crystal  case  method  remark  result
an O vacancy near the interface of SiO2 on 4H-SiC(1-100)  0.3 Å into the amorphous SiO2 from interface 2, at a site bonded to 2 Si  hybrid DFT (HSE06)  one site in one model  net spin moment of the cell at charge +2 0.00 Bohr magnetons; shortest Si-Si distance across the vacancy in charge state +2 4.11 Å
H-decorated O vacancy near the interface of amorphous Al2O3 on amorphous InGaZnO4  within non-crystalline InGaZnO4, 1.6 Å from interface no. 2  hybrid DFT (HSE06)  one site in one model  net spin moment of the cell at charge +1 0.00 Bohr magnetons; nearest-neighbor distance of the H atom, to Zn, charge state +1 1.637 Å; intrinsic atomic orbital (IAO) partial charge of H in charge state +1 -0.47 e
tantalum substituting for molybdenum next to one hydrogen adatom in free-standing monolayer 2H-MoTe2  -  hybrid DFT (HSE06)  the same atoms are lower as another defect; such sites, shapes and spins missed their lab check  total spin moment, charge state +1 1 Bohr magnetons; distance from Ta to the nearest H atom, charge state q = +1 1.84 Å; Bader net charge on tantalum in charge state +1 1.31 e; distance from H to the nearest Ta atom, charge state q = +1 1.84 Å; Bader net charge on hydrogen in charge state +1 -0.26 e; total spin moment, charge state 0 0.0 Bohr magnetons
O dangling bond (backed by one Si) near the interface of SiO2 on Si(001) under 1.5% biaxial compression  within non-crystalline SiO2, 5.4 Å from interface no. 1  hybrid DFT (HSE06)  one site in one model  net spin moment of the cell at charge 0 1 Bohr magnetons; nearest-neighbor distance of the O atom, to Si, charge state 0 1.655 Å; intrinsic atomic orbital (IAO) partial charge of O in charge state 0 -0.50 e; Hirshfeld spin population of the most spin-polarized atom, O, charge state 0 0.88 Bohr magnetons
oxygen vacancy after NH addition in the near-interface region of an all-amorphous SiO2-on-InGaZnO4 stack (model #2)  within non-crystalline InGaZnO4, 6.6 Å from interface no. 1  hybrid DFT (HSE06)  one site in one model; the passivant doesn't stay bonded at the defect  net spin moment of the cell at charge +1 1 Bohr magnetons; Hirshfeld spin population of the most spin-polarized atom, N, charge state +1 0.72 Bohr magnetons
an O vacancy near the interface of SiO2 on Si3N4  5.2 Å into the amorphous SiO2 from interface 2, at a site bonded to 2 Si  hybrid DFT (HSE06)  one site in one model  net spin moment of the cell at charge +2 0.00 Bohr magnetons; shortest Si-Si distance across the vacancy in charge state +2 4.78 Å
Y on W's site beside a vacancy of S in free-standing monolayer 2H-WS2  -  hybrid DFT (HSE06)  the spin is unsure; such sites, shapes and spins missed their lab check  total spin moment, charge state 0 1 Bohr magnetons
oxygen interstitial near the heterointerface of an amorphous HfO2 film on amorphous In3GaZn2O8  5.8 Å into the amorphous In3GaZn2O8 from interface 2, bonded to 1 O at charge +2, bonded to 1 Ga + 2 In + 1 Zn at charge -2  hybrid DFT (HSE06)  one site in one model; the defect moves or rebonds away from this site  net spin moment of the cell at charge +1 1 Bohr magnetons; nearest-neighbor distance of the O atom, to Ga, charge state +1 1.941 Å; intrinsic atomic orbital (IAO) partial charge of O in charge state +1 -0.91 e; Hirshfeld spin population of the most spin-polarized atom, O, charge state +1 0.47 Bohr magnetons
an O vacancy with 2 N in place of 2 O beside it near the interface of amorphous HfO2 on amorphous InGa3Zn2O8  0.2 Å into the amorphous HfO2 from interface 1  hybrid DFT (HSE06)  one site in one model  net spin moment of the cell at charge +2 0.00 Bohr magnetons
Se-substitutional Fe in freestanding ML 2H-MoSe2  -  hybrid DFT (HSE06)  the spin is unsure; such sites, shapes and spins missed their lab check  total spin moment, charge state 0 4 Bohr magnetons
near-interface H_i at the GaN(0001)/Al2SiO5 interface  5.1 Å into the GaN from interface 2, the N face, (000-1), of GaN against Al2SiO5, bonded to 1 Ga + 1 N at charge +1, bonded to 3 Ga at charge -1  hybrid DFT (HSE06)  one site in one model  net spin moment of the cell at charge 0 1 Bohr magnetons; intrinsic atomic orbital (IAO) partial charge of H in charge state 0 0.05 e; Hirshfeld spin population of the most spin-polarized atom, H, charge state 0 0.35 Bohr magnetons
undercoordinated Si atom with three Si neighbours near the interface of a ZrO2/SiO2 stack on Si(001)  0.7 Å into the silicon from its lower (001) interface with SiO2 (interface 4)  hybrid DFT (HSE06)  one site in one model  net spin moment of the cell at charge 0 1 Bohr magnetons; nearest-neighbor distance of the Si atom, to Si, charge state 0 2.328 Å; intrinsic atomic orbital (IAO) partial charge of Si in charge state 0 -0.05 e; Hirshfeld spin population of the most spin-polarized atom, Si, charge state 0 0.55 Bohr magnetons
O vacancy near the interface of a-Al2O3 on In2O3(001) in the bixbyite (Ia-3) structure  z = 1.9 Å into a-Al2O3 (z = 0 at interface 2), bonding neighbors: 3 Al  hybrid DFT (HSE06)  one site in one model  net spin moment of the cell at charge +2 0.00 Bohr magnetons; shortest Al-Al distance across the vacancy in charge state +2 3.00 Å
Se-substitutional W in freestanding ML 2H-WSe2  -  hybrid DFT (HSE06)  such sites, shapes and spins missed their lab check  total spin moment, charge state +2 0.0 Bohr magnetons; total spin moment, charge state +1 1 Bohr magnetons; total spin moment, charge state 0 2 Bohr magnetons; total spin moment, charge state -1 1 Bohr magnetons
N-decorated O vacancy near the interface of amorphous Al2O3 on amorphous InGaZn4O7  within non-crystalline InGaZn4O7, 0.2 Å from interface no. 2  hybrid DFT (HSE06)  one site in one model  net spin moment of the cell at charge -1 0.00 Bohr magnetons; nearest-neighbor distance of the N atom, to Al, charge state -1 1.874 Å; intrinsic atomic orbital (IAO) partial charge of N in charge state -1 -1.17 e
Mo-substitutional In in freestanding ML 2H-MoS2  -  hybrid DFT (HSE06)  the spin is unsure; such sites, shapes and spins missed their lab check  total spin moment, charge state 0 3 Bohr magnetons
interstitial H near the interface of pseudomorphic Si on Si0.75Ge0.25(001)  1.3 Å into Si from interface 1, 2 Si bonds at q = +1, 1 Si bonds at q = -1  hybrid DFT (HSE06)  one site in one model  net spin moment of the cell at charge 0 1 Bohr magnetons; nearest-neighbor distance of the H atom, to Si, charge state 0 1.637 Å; intrinsic atomic orbital (IAO) partial charge of H in charge state 0 -0.11 e; Hirshfeld spin population of the most spin-polarized atom, Si, charge state 0 0.19 Bohr magnetons
Al_ad on free-standing ML phosphorene  -  hybrid DFT (HSE06)  such sites, shapes and spins missed their lab check  total spin moment, charge state +1 0.0 Bohr magnetons; distance from Al to the nearest P atom, charge state q = +1 2.62 Å; elevation of the aluminum atom above the sheet's outer plane of atoms with charge +1 1.81 Å; Bader net charge on aluminum in charge state +1 0.89 e; total spin moment, charge state 0 1 Bohr magnetons; distance from Al to the nearest P atom, charge state q = 0 2.32 Å
substitutional defect W_Pt in an unsupported 1T-PtSe2 sheet one monolayer thick  -  hybrid DFT (HSE06)  such sites, shapes and spins missed their lab check  total spin moment, charge state +1 1 Bohr magnetons; distance from W to the nearest Se atom, charge state q = +1 2.41 Å; Bader net charge on tungsten in charge state +1 1.47 e; total spin moment, charge state 0 2 Bohr magnetons; distance from W to the nearest Se atom, charge state q = 0 2.49 Å; Bader net charge on tungsten in charge state 0 1.43 e
an O vacancy near the interface of Al2O3 on Si(001)  1.4 Å into the amorphous Al2O3 from interface 1, the upper (001) face of Si against Al2O3, at a site bonded to 2 Al + 1 Si  hybrid DFT (HSE06)  one site in one model  net spin moment of the cell at charge +2 0.00 Bohr magnetons; shortest Al-Al distance across the vacancy in charge state +2 3.05 Å
near-interface H interstitial in Si4O5N2/Si(001)  8.2 Å into Si from interface 2, 2 Si bonds at q = +1, 1 Si bonds at q = -1  hybrid DFT (HSE06)  one site in one model  net spin moment of the cell at charge +1 0.00 Bohr magnetons; nearest-neighbor distance of the H atom, to Si, charge state +1 1.605 Å; intrinsic atomic orbital (IAO) partial charge of H in charge state +1 -0.13 e
near-interfacial V_O defect containing 2 added H atoms, a-HfO2 on a-InGaZnO4  within non-crystalline InGaZnO4, 0.8 Å from interface no. 1  hybrid DFT (HSE06)  one site in one model  net spin moment of the cell at charge +2 0.00 Bohr magnetons
silicon dangling bond back-bonded to three oxygen atoms near the interface of SiO2 with Si0.75Ge0.25(001) coherently strained to Si  within non-crystalline SiO2, 3.6 Å from interface no. 2  hybrid DFT (HSE06)  one site in one model  net spin moment of the cell at charge +1 0.00 Bohr magnetons; nearest-neighbor distance of the Si atom, to O, charge state +1 1.548 Å; intrinsic atomic orbital (IAO) partial charge of Si in charge state +1 1.93 e
oxygen interstitial near the heterointerface of an amorphous Al2O3 film on amorphous InGa3Zn2O8  0.9 Å into the amorphous InGa3Zn2O8 from interface 2, bonded to 1 Al + 1 Ga + 1 O at charge +2, bonded to 1 Ga + 1 In + 1 Zn at charge -2  hybrid DFT (HSE06)  one site in one model  net spin moment of the cell at charge 0 0.00 Bohr magnetons; nearest-neighbor distance of the O atom, to O, charge state 0 1.474 Å; intrinsic atomic orbital (IAO) partial charge of O in charge state 0 -0.44 e
nitrogen on the oxygen site with added hydrogen near the interface of a-HfO2 on a-InGaZn4O7  within non-crystalline InGaZn4O7, 0.5 Å from interface no. 1  hybrid DFT (HSE06)  one site in one model; the passivant doesn't stay bonded at the defect; its depth differs with its charge  net spin moment of the cell at charge +1 1 Bohr magnetons; Hirshfeld spin population of the most spin-polarized atom, N, charge state +1 0.78 Bohr magnetons
O on an outer site of N in free-standing monolayer MoSi2N4  -  hybrid DFT (HSE06)  such sites, shapes and spins missed their lab check  total spin moment, charge state +1 0.0 Bohr magnetons; distance from O to the nearest Si atom, charge state q = +1 1.79 Å; Bader net charge on oxygen in charge state +1 -1.70 e; total spin moment, charge state -1 0.0 Bohr magnetons; distance from O to the nearest Si atom, charge state q = -1 1.62 Å; Bader net charge on oxygen in charge state -1 -1.67 e
Si dangling bond (backed by one Ge, one O and one Si) with Sb in place of the Si near the interface of HfO2/SiO2 on Si0.75Ge0.25(001) strained to Si  0.6 Å into Si0.75Ge0.25 from interface 1 (top (001) face of Si0.75Ge0.25, in contact with SiO2)  hybrid DFT (HSE06)  one site in one model  net spin moment of the cell at charge 0 0.00 Bohr magnetons; nearest-neighbor distance of the Sb atom, to O, charge state 0 2.017 Å; intrinsic atomic orbital (IAO) partial charge of Sb in charge state 0 0.63 e
C on B's site beside P on N's site in free-standing monolayer h-BN  -  hybrid DFT (HSE06)  such sites, shapes and spins missed their lab check  total spin moment, charge state +1 0.0 Bohr magnetons; distance from C to the nearest N atom, charge state q = +1 1.35 Å; Bader net charge on carbon in charge state +1 0.52 e; distance from P to the nearest C atom, charge state q = +1 1.78 Å; Bader net charge on phosphorus in charge state +1 0.00 e; total spin moment, charge state 0 1 Bohr magnetons
an Al dangling bond (backed by three N) near the interface of Si3N4 on the polar faces of Al0.25Ga0.75N  0.7 Å into the Al0.25Ga0.75N from interface 1, the metal face, (0001), of Al0.25Ga0.75N against Si3N4  hybrid DFT (HSE06)  one site in one model  net spin moment of the cell at charge -1 0.00 Bohr magnetons; nearest-neighbor distance of the Al atom, to N, charge state -1 1.983 Å; intrinsic atomic orbital (IAO) partial charge of Al in charge state -1 0.45 e
one sulfur atom on free-standing single-layer hexagonal BN containing a single nitrogen vacancy  the relaxed defect's two sides differ, and one is called the upper, where it lands from below  RPBE-D3(0) on r2SCAN+rVV10 geometries  -  total m_spin 1 Bohr magnetons
a Si dangling bond (backed by two O and one Ge) with added F near the interface of SiO2 on Ge(001)  1.1 Å into the amorphous SiO2 from interface 2  hybrid DFT (HSE06)  one site in one model  net spin moment of the cell at charge 0 0.00 Bohr magnetons; nearest-neighbor distance of the F atom, to Si, charge state 0 1.583 Å; intrinsic atomic orbital (IAO) partial charge of F in charge state 0 -0.53 e
C on Se's site in free-standing monolayer 1T-ZrSe2  -  hybrid DFT (HSE06)  such sites, shapes and spins missed their lab check  total spin moment, charge state 0 0.0 Bohr magnetons; distance from C to the nearest Se atom, charge state q = 0 2.03 Å; Bader net charge on carbon in charge state 0 -1.45 e; total spin moment, charge state -2 0.0 Bohr magnetons; distance from C to the nearest Zr atom, charge state q = -2 2.07 Å; Bader net charge on carbon in charge state -2 -1.67 e